Simulation summary

## Li₂TeI₆ (space group P3̄1m, trigonal)
rVV10 results
elastic stiffness c13: 8.07 GPa
elastic stiffness c33: 24.44 GPa
elastic stiffness c44: 4.75 GPa
Poisson's ratio (Hill): 0.288

## Cs₅AgCl₄ (cesium silver chloride) (space group I4/mmm, tetragonal)
DFT-PBEsol results
elastic stiffness c13: 4.02 GPa
elastic stiffness c33: 29.08 GPa
elastic stiffness c44: 3.31 GPa
Poisson's ratio (Hill): 0.299
polycrystalline P-wave velocity: 2.368 km s⁻¹
transverse acoustic velocity vT in polycrystalline form: 1.268 km s⁻¹

## Mg₂CdZnO₄ (magnesium cadmium zinc oxide) (space group P4̄2m, tetragonal)
DFT-PBEsol results
elastic stiffness c13: 110.9 GPa
elastic stiffness c33: 138.9 GPa
elastic stiffness c44: 56.64 GPa
Poisson's ratio (Hill): 0.371
polycrystalline P-wave velocity: 5.991 km s⁻¹
transverse acoustic velocity vT in polycrystalline form: 2.714 km s⁻¹

## intermetallic BaPdZn₂ (space group R3m, rhombohedral)
DFT-PBEsol results
elastic stiffness c13: 21.36 GPa
elastic stiffness c33: 73.96 GPa
elastic stiffness c44: 9.44 GPa
polarization-averaged intraband plasma energy: 5.023 eV
basal-plane Drude plasma energy ħω_p: 5.633 eV
intraband plasma energy for polarisation parallel to the c axis: 3.498 eV

## RbIrS₂ (rubidium iridium sulfide) (space group R3̄m, rhombohedral)
DFT-PBEsol results
elastic stiffness c13: 44.03 GPa
elastic stiffness c33: 91.80 GPa
elastic stiffness c44: 38.63 GPa
Poisson's ratio (Hill): 0.261
polycrystalline P-wave velocity: 4.434 km s⁻¹
transverse acoustic velocity vT in polycrystalline form: 2.522 km s⁻¹

## MgP₂ (magnesium phosphide) (space group I4₁22, tetragonal)
DFT-PBEsol results
elastic stiffness c13: 35.98 GPa
elastic stiffness c33: 102.0 GPa
elastic stiffness c44: 28.85 GPa
Poisson's ratio (Hill): 0.312

## intermetallic TiNbMoZn (space group P4mm, tetragonal)
N12 results
elastic stiffness c13: 107.1 GPa
elastic stiffness c33: 207.8 GPa
elastic stiffness c44: 25.59 GPa
Poisson's ratio (Hill): 0.378
polycrystalline P-wave velocity: 5.136 km s⁻¹
transverse acoustic velocity vT in polycrystalline form: 2.273 km s⁻¹

## PbCaF₄ (lead calcium fluoride) (space group P4/mmm, tetragonal)
DFT-PBEsol results
elastic stiffness c13: 55.61 GPa
elastic stiffness c33: 145.7 GPa
elastic stiffness c44: 25.64 GPa
Poisson's ratio (Hill): 0.329
polycrystalline P-wave velocity: 4.527 km s⁻¹
transverse acoustic velocity vT in polycrystalline form: 2.288 km s⁻¹

## Sr₂SeI₂ (space group P3̄m1, trigonal)
optB88-vdW results
elastic stiffness c13: 10.53 GPa
elastic stiffness c33: 25.89 GPa
elastic stiffness c44: 7.38 GPa
Poisson's ratio (Hill): 0.268

## intermetallic MgNi₂Ga (space group P4/mmm, tetragonal)
SOGGA results
elastic stiffness c13: 132.1 GPa
elastic stiffness c33: 147.9 GPa
elastic stiffness c44: 101.8 GPa
Poisson's ratio (Hill): 0.341
polycrystalline P-wave velocity: 5.383 km s⁻¹
transverse acoustic velocity vT in polycrystalline form: 2.646 km s⁻¹

## MgIn2GeN4 (space group I-42m)
DFT-PBEsol results
elastic stiffness c13: 122.4 GPa
elastic stiffness c33: 175.7 GPa
elastic stiffness c44: 100.1 GPa
Poisson's ratio (Hill): 0.303
polycrystalline P-wave velocity: 6.271 km s⁻¹
transverse acoustic velocity vT in polycrystalline form: 3.334 km s⁻¹

## CaIrMnSi2 (space group I-4m2)
DFT-HSE06 results
elastic stiffness c13: 69.37 GPa
elastic stiffness c33: 214.5 GPa
elastic stiffness c44: 87.27 GPa
largest single-site spin moment (m_max): 3.703 μB
Poisson's ratio (Hill): 0.194
polycrystalline P-wave velocity: 5.212 km s⁻¹

## SrAg₂S₂ (strontium silver sulfide) (space group P3̄m1, trigonal)
DFT (LDA) results
elastic stiffness c13: 51.52 GPa
elastic stiffness c33: 113.3 GPa
elastic stiffness c44: 22.02 GPa
Poisson's ratio (Hill): 0.336
polycrystalline P-wave velocity: 4.325 km s⁻¹
transverse acoustic velocity vT in polycrystalline form: 2.152 km s⁻¹

## intermetallic SrCu₂Sn (space group R3̄m, rhombohedral)
DFT-PBEsol results
elastic stiffness c13: 18.82 GPa
elastic stiffness c33: 70.74 GPa
elastic stiffness c44: 17.24 GPa
polarization-averaged intraband plasma energy: 4.777 eV
basal-plane Drude plasma energy ħω_p: 5.399 eV
intraband plasma energy for polarisation parallel to the c axis: 3.187 eV

## intermetallic NbPd (space group P4/mmm, tetragonal)
DFT-r2SCAN results
elastic stiffness c13: 146.8 GPa
elastic stiffness c33: 333.9 GPa
elastic stiffness c44: 115.8 GPa
Poisson's ratio (Hill): 0.338
polycrystalline P-wave velocity: 5.460 km s⁻¹
transverse acoustic velocity vT in polycrystalline form: 2.700 km s⁻¹

## intermetallic CrCu₈ (space group I4/mmm, tetragonal)
DFT-PBEsol results
elastic stiffness c13: 140.4 GPa
elastic stiffness c33: 197.4 GPa
elastic stiffness c44: 89.83 GPa
largest single-site spin moment (m_max): 3.172 μB
Poisson's ratio (Hill): 0.342
polycrystalline P-wave velocity: 5.139 km s⁻¹